Computed values

With the RPA on a reaction (on r2SCAN's orbitals), we obtain for RhLiNa2H4 (Cmcm) a RPA H2 release energy of 1.11 eV per molecule.